DFT results

scalar-relativistic PBE0 gives an isolated pair of neutral Li and Nb atoms (lowest electronic state found, relative to the separate atoms) (remark: not checked against measurements) an interaction energy (0.8 Å apart) of 67.46 eV, an interaction energy (0.9 Å apart) of 43.30 eV, an interaction energy (1 Å apart) of 27.82 eV, an interaction energy (1.1 Å apart) of 17.94 eV, an interaction energy (1.2 Å apart) of 11.75 eV and an interaction energy (1.3 Å apart) of 7.929 eV.
CCSD(T)//ωB97X-D3(BJ) gives the gas-phase dissociative electron attachment e⁻ + InH(OEt) → InH + OEt⁻ (remark: not checked against measurements) a thermochemical threshold energy at 0 K of 0.18 eV.
r²SCAN+rVV10 predicts that the etch step (*O)2SiF2 + CHF3(g) → (*O)SiF3 + *OCHF2 (CHF3 breaking the Si-O back bond) on a-SiO<sub>2</sub> (4.1 F/nm²) (at the Si that starts bonded to F at 1.56, F at 1.58, O at 1.60 and O at 1.61 Å, whose 1.61 Å bond breaks, 1.45 nm² cell) (remark: one edge is a state of the slab's back; one patch of a glass that a learned potential made; one site of one small amorphous model; the surface is metastable, as it has a lower form) has a highest occupied level of the slab (before the step, relative to vacuum) of -8.84 eV and a lowest unoccupied level of the slab (before the step, relative to vacuum) of -2.35 eV.
HSE06//r²SCAN+rVV10 gives a single zinc atom supported on bare m-ZrO<sub>2</sub>(-111) (remark: the same calculation in r2SCAN+rVV10 missed its lab check on barriers) a hopping diffusion barrier in the easiest direction of 0.048 eV and a hopping diffusion barrier in the second easiest direction of 0.059 eV.
rev-vdW-DF2//r²SCAN+rVV10 gives the reaction [C4H9N]H* + HfCp(NMe2)3 → [C4H9N]Hf(C5H5)(NMe2)2* + HNMe2 (HfCp(NMe2)3 = (cyclopentadienyl)tris(dimethylamido)hafnium) at a full inhibitor layer of butylamine (bound by BuNH2 → C4H10N* + ½ H2; 2.5 per nm²) on Ru(0001) (clean surface) (1.57 nm² cell) (remark: not checked against measurements) a reaction energy (from the separated reactants to the adsorbed products) of 0.04 eV.
r2SCAN meta-GGA predicts that t-phase ZrO<sub>2</sub> (space group P42/nmc) with 18.8 cation% Si (stress-free, one quasi-random Zr26Si6O64 cell) (remark: not checked against measurements; the tetragonal cell is distorted, and is tetragonal only on average) has a mean optical permittivity of 4.70.
HISS predicts that scandium on a lattice site (ScSi) in silicon (net spin 0 μB at charge +1 and 1 μB at charge 0, in a metastable form at charge +1) (remark: from an extrapolated curve; such values missed their lab check) has a relaxation energy (charge +1, from the geometry of charge 0) of 0.25 eV and a Huang Rhys factor (charge +1, from the geometry of charge 0) of 18.
LC-ωPBE-D3(BJ)/SMD//B3LYP-D4 gives the Ge–H bond-breaking reaction between the OH⁻ anion and the Ge model cluster Ge(GeH<sub>3</sub>)<sub>2</sub>(OH)-H with water as solvent (3 further explicit waters, etchant at 1 mol/L, associative path) (remark: this method missed its lab check; no saddle was found, so a constrained structure stands in for it) a Gibbs energy of the second transition state relative to the separated reactants (Ge-H breaks, 25 °C) of 107.9 kJ/mol.
scalar-relativistic r²SCAN gives the K–Sr pair (neutral atoms, isolated) (lowest electronic state found, spin-unrestricted) a net number of unpaired spins (2.2 Å apart) of 1, a net number of unpaired spins (2.4 Å apart) of 1, a net number of unpaired spins (2.6 Å apart) of 1, a net number of unpaired spins (2.8 Å apart) of 1, a net number of unpaired spins (3 Å apart) of 1 and a net number of unpaired spins (3.25 Å apart) of 1.
r²SCAN+rVV10 gives a surface Mo atom (bonded to 2 O and 10 Mo, and to Ru of the adsorbate; 1.2 Å below the adsorbate-free surface's top heavy atom) beside reacted (benzene)(1,3-cyclohexadiene)ruthenium (split into C6H8Ru (on Mo and O) and C6H6 (with no bond to the surface)) on 0.5 ML O(3-fold hollow)/Mo(110)-(2×1) (coverage 0.89 per nm²) (remark: other products may be lower) a shortest bond length Mo-O of 2.02 Å, a longest bond length Mo-O of 2.08 Å, a shortest bond length Mo-Mo of 2.61 Å, a longest bond length Mo-Mo of 3.21 Å and a bond length Mo-Ru (to the adsorbate) of 2.59 Å.
HSE06-D3(BJ)//r²SCAN+rVV10 gives the reaction O-H* + Ru(tmm)(CO)3 → O-Ru(CO)3(tmm·H)* (Ru(tmm)(CO)3 = tricarbonyl(trimethylenemethane)ruthenium) on Cu<sub>2</sub>O(100) with 5.6 bridging OH/nm² (model of native copper oxide) (1.43 nm² cell) (remark: r2SCAN+rVV10 missed its lab check on barriers) an activation barrier (from the adsorbed state) of 1.12 eV and a transition-state energy (relative to the separated reactants) of 0.31 eV.
DFT-LDA gives polar orthorhombic (Pca21) ZrO<sub>2</sub> with Y on 12.5% of the cation sites and Ta on 12.5% of the cation sites (stress-free, one quasi-random Zr24Y4Ta4O64 cell, single domain, axis 1 the long one and 3 along the polarization as counted from fluorite) (remark: not checked against measurements) a piezoelectric constant d33 of -4.1 pm/V, a piezoelectric constant d31 of -1.2 pm/V, a piezoelectric constant d32 of -2.4 pm/V, a piezoelectric constant d15 of -2.0 pm/V, a piezoelectric constant d24 of 9.7 pm/V and a piezoelectric constant d33,f of a clamped film (along c) of -5.36 pm/V.